{"formula": "YF3 surface with (010) orientation", "case": "top Y atom (originally bonded to 8 F) carrying 1 PMe3, 1.66 nm² cell", "xc": "r²SCAN+rVV10", "Bader charge on Y [e]": 2.37, "Σq_Bader over the ligands [e]": 0.13, "displacement of the Y atom away from the surface [Å]": 0.11, "shortest Y-surface bond distance, d_min [Å]": 2.28, "remaining surface coordination of the Y atom, ligands excluded": 8}